DFT results

| formula | symmetry | case | theory | phonon frequency below which 50% of the heat is carried [cm^-1] | phonon frequency below which 90% of the heat is carried [cm^-1] |
|---|---|---|---|---|---|
| Rb2MnCl6 | Fm-3m | at 300 K | r²SCAN+U+rVV10 | 37 | 75 |
| MnBO3 | C2/c | at 600 K | r²SCAN+U | 137 | 303 |